Calculated properties

- Li3NpS4 (P2/c): DFT (r2SCAN) net magnetization 0.00 μB per atom
- Na2CeAu2Se4 (C2/m, #12): DFT (r2SCAN) net magnetization 0.00 μB per atom
- CuNiP2O7 (C2, #5): r2SCAN+U net magnetization 0.00 μB per atom
- Y5ScAl4 (P4/mmm, #123): DFT (r2SCAN) net magnetization 0.21 μB per atom
- La4AuGa (P21/m): DFT (r2SCAN) net magnetization 0.11 μB per atom
- WCo2Ni (P4/mmm, #123): DFT (r2SCAN) net magnetization 0.00 μB per atom
- Na2UHfSe4 (P2/m, #10): DFT (r2SCAN) net magnetization 0.00 μB per atom
- Cu3NiS4 (I-42m, #121): DFT (r2SCAN) net magnetization 0.20 μB per atom
- Zr2Cr2Ge2C (C2/m): DFT (r2SCAN) net magnetization 0.00 μB per atom
- Mg3TiAu12 (P4/mmm): DFT (r2SCAN) net magnetization 0.00 μB per atom
- Yb(IO3)3·2H2O (P-1, #2): r2SCAN+rVV10 net magnetization 0.05 μB per atom
- RbCoIrS3 (P21/m, #11): DFT (r2SCAN) net magnetization 0.00 μB per atom